MACE-MPA-0 (machine-learned potential) gives tetragonal Si2C(110) (I4_1/amd) (5.7 Å film) a specific surface energy of 2.0 J/m2.
DFT (PBEsol) gives orthorhombic MgHf2O5(010) (Cmcm) (10.3 Å film) a specific surface energy of 1.8 J/m2.
DFT (PBEsol) predicts that hexagonal Ag3ZnIn3(0001) (P6_3/mmc) (6.7 Å film) has a specific surface energy of 0.9 J/m2.
DFT-LDA gives the (100) surface of UIr2Ge2 (P4/nmm) (6.2 Å film) (remark: not the ground state) a specific surface energy of 1.9 J/m2.
PET-MAD-S 1.6 (machine-learned potential) gives the (001) surface of V3Ru (Cmcm) (4.2 Å film) a specific surface energy of 2.9 J/m2.
PET-OMat-S (machine-learned potential) gives tetragonal FeBi2(101) (I4/mcm) (6.5 Å film) a specific surface energy of 0.4 J/m2.
r2SCAN+D4 gives the (11-20) surface of Ga2Al2P3As (P3m1) (3.9 Å film) a specific surface energy of 0.8 J/m2.
MACE-MPA-0 (machine-learned potential) gives tetragonal RbMoPO5Cl(100) (P4/nmm) (12.9 Å film) a specific surface energy of 0.3 J/m2.
SCAN predicts that orthorhombic ordered In0.5Al0.5As0.5Sb0.5(110) (Pmn2_1) (3.7 Å film) (remark: doubtful: it includes the strain energy of another functional's geometry) has a specific surface energy of 0.5 J/m2.
DFT (PBEsol) predicts that monoclinic InGa4AlSb6(010) (Cm) (19.6 Å film) has a specific surface energy of 0.5 J/m2.
EAM (force field) predicts that the (0001) surface of TiCu3 (P63/mmc) (8.3 Å film) has a specific surface energy of 1.5 J/m2.
r2SCAN meta-GGA predicts that tetragonal TiNb2CN2(110) (I4/mmm) (4.3 Å film) has a specific surface energy of 1.5 J/m2.
HSE06 hybrid DFT gives tetragonal HfGeS(100) (P4/nmm) (7.2 Å film) (remark: doubtful: it includes the strain energy of another functional's geometry) a specific surface energy of 1.2 J/m2.
HSE06 hybrid DFT gives tetragonal Zr2Ni2Sb(100) (P4/mbm) (10.2 Å film) (remark: doubtful: it includes the strain energy of another functional's geometry) a specific surface energy of 1.8 J/m2.
PET-OMat-S (machine-learned potential) gives cubic YRhPdIn(110) (F-43m) (4.7 Å film) a specific surface energy of 0.9 J/m2.
HSE06 hybrid DFT gives trigonal Ge3SeTe2(11-20) (P3m1) (6.1 Å film) (remark: doubtful: it includes the strain energy of another functional's geometry) a specific surface energy of 0.3 J/m2.